Calculated properties

According to transition-state theory on RPBE//r2SCAN+rVV10, the etch step (*Ge)GeH2F + HF(g) → *GeH + GeH2F2(g) (HF breaking the last Ge-Ge back bond) on (111)-oriented germanium in which every top surface atom carries one H atom (A_cell = 1.25 nm²) (remark: r2SCAN+rVV10 missed its lab check on barriers) has a log10 of the rate of passage through the TS in s⁻¹ per free site from the gas-phase reactant at 1 Torr and 25 °C of -23.6, a log10 of the rate of passage through the TS in s⁻¹ per free site from the gas-phase reactant at 1 Torr and 250 °C of -12.3, a log10 of the rate of passage through the TS in s⁻¹ per free site from the gas-phase reactant at 1 Torr and 600 °C of -6.2 and a log₁₀ of the surface reaction rate constant k (s⁻¹) from the adsorbed state at 25 °C of -15.8.